Crystal  Space group  Case  Functional  Remark  Result
alpha-aluminum oxide  R-3c  O_i–O_i complex, charge 0, C2 symmetry, local vibrational mode: the highest of 4 found about its light atoms  HSE06 at r²SCAN's lattice  its lab check passed, but had no case like this; the structure may be metastable in r2SCAN  ω_harm 1362 1/cm
amorphous SiO2 with 4.1 OH per nm²  -  band of the bend of OH bonded to Si (mixed with the Si-O stretch of OH bonded to Si; the higher in wavenumber of 2 such; one mode per cell) at the reacting site before the step O-H* + O-HfCl3* → (O)2HfCl2* + HCl (earlier: HfCl4 binds at O-H and loses Cl as HCl), 1.5 nm² cell  rev-vdW-DF2  such values missed their lab check in r2SCAN+rVV10; one small patch, and a learned potential made the glass  harmonic vibrational wavenumber ν̃ 927 1/cm
beta-silicon nitride  -  Mg_Si–P_Si complex, charge -1, C1 symmetry, local vibrational mode: the highest of 4 found about its light atoms, mostly of atoms other than the defect's P  r²SCAN  further local modes may be missing  ω_harm 1214 1/cm
monoclinic HfO2  P21/c  interstitial F next to interstitial H, charge +1, C1 symmetry, local vibrational mode: the 2nd highest of 3, a bend or wag of H across its bond to O  RPBE at r²SCAN's lattice  -  ω_harm 888 1/cm
(2×1)-reconstructed Si0.5Ge0.5(100) surface with each dimer atom capped by a single H  -  band of the Si-H stretch of SiH bonded to Ge and two Si (mixed with the Si-H stretch of SiH bonded to two Ge and Si; one mode per cell), 1.2 nm² per periodic cell  PBEsol  one random arrangement of the alloy  harmonic vibrational wavenumber ν̃ 2092 1/cm
otherwise H-covered Si(001)-2×1  -  band of the twist of BH2 bonded to two Si (mixed with the wag of H bonded to B and Si; one mode per cell) at the reacting site after the step B2H6(g) → BH3* + BH3(g) (at the two atoms of one dimer (bare Si and bare Si)), 2.4 nm² cell  PBEsol  the product may have lower forms  harmonic vibrational wavenumber ν̃ 894 1/cm
4H-SiC  P63mc  interstitial C next to interstitial N, 4H polytype, charge +1, Cs symmetry, local vibrational mode: the 2nd highest of 5  HSE06 at r²SCAN's lattice  -  ω_harm 1418 1/cm
otherwise H-covered Ge(110)  -  band of the umbrella of SiH3 bonded to Si (one mode per cell) at the reacting site after the step Si2H6(g) → Si2H5* + H* (at two bonded surface atoms (bare Ge and bare Ge)), 1.4 nm² cell  r²SCAN+rVV10  the product may have lower forms  harmonic vibrational wavenumber ν̃ 863 1/cm; vibrational wavenumber in the harmonic approximation with hydrogen exchanged for deuterium 637 1/cm
cubic gallium(III) arsenide  -  As_Ga–Be_Ga complex, charge -1, Cs symmetry, local vibrational mode: the 2nd highest of 3  RPBE at r²SCAN's lattice  -  ω_harm (64-site cell, 1 k-point) 521 1/cm
hydroxylated bixbyite In2O3(111), with 3.4 bridging OH per nm²  -  band of the bend of OH bonded to three In (the lower in wavenumber of 2 such; 3 modes per cell), 1.8 nm² cell  rev-vdW-DF2  such values missed their lab check in r2SCAN+rVV10  intensity-weighted average harmonic wavenumber 564 1/cm
wurtzite GaN  P63mc  Mg on Ga's site next to interstitial H, charge 0, Cs symmetry, local vibrational mode: the 2nd highest of 4, a bend or wag of H across its bond to N  HSE06 at r²SCAN's lattice  -  ω_harm 1025 1/cm
AlN(0001) with three OH and one H2O per four surface Al atoms (one adsorbate on each)  -  band of the O-H stretch of hydrogen-bonded OH2 bonded to Al (the 5th highest in wavenumber of 6 such; one mode per cell), 1.0 nm² per periodic cell  rev-vdW-DF2  the slab has an unscreened polarization field  harmonic vibrational wavenumber ν̃ 2558 1/cm
Si2N2O  Cmc21  N on O's site next to N on O's site, charge +2, C1 but nearly Cs symmetry, local vibrational mode: the highest of 2, mainly a stretch of N-N  r²SCAN  its lab check passed, but had no case like this  ω_harm 1393 1/cm; harmonic wavenumber ν̃ with both of the defect's nitrogen-14 atoms replaced by nitrogen-15 1347 1/cm
gaseous SiHFBr⁺  -  singlet, cation of: bromofluorosilyl radical  ωB97X-D3(BJ)  -  vibrational wavenumber in the harmonic approximation (mode 1 out of 6, lowest first) 234 1/cm; vibrational wavenumber in the harmonic approximation (mode 2 out of 6, lowest first) 538 1/cm; vibrational wavenumber in the harmonic approximation (mode 3 out of 6, lowest first) 546 1/cm; vibrational wavenumber in the harmonic approximation (mode 4 out of 6, lowest first) 801 1/cm; vibrational wavenumber in the harmonic approximation (mode 5 out of 6, lowest first) 1051 1/cm; vibrational wavenumber in the harmonic approximation (mode 6 out of 6, lowest first) 2374 1/cm
gaseous In(SH)  -  name: (sulfanyl)indium  ωB97X-D3(BJ)  -  vibrational wavenumber in the harmonic approximation (mode 1 out of 3, lowest first) 318 1/cm; vibrational wavenumber in the harmonic approximation (mode 2 out of 3, lowest first) 485 1/cm; vibrational wavenumber in the harmonic approximation (mode 3 out of 3, lowest first) 2732 1/cm
clean Si0.75Ge0.25(001)-2×1  -  band of the antisymmetric Si-H stretch of SiH3 bonded to Si (one mode per cell) at the reacting site after the step SiH4(g) → SiH3* + H* (at the two atoms of one dimer (bare Si and bare Si)), 2.4 nm² per periodic cell  r²SCAN+rVV10  the product may have lower forms  harmonic vibrational wavenumber ν̃ 2216 1/cm; band position with Morse anharmonic correction 2140 1/cm; vibrational wavenumber in the harmonic approximation with hydrogen exchanged for deuterium 1602 1/cm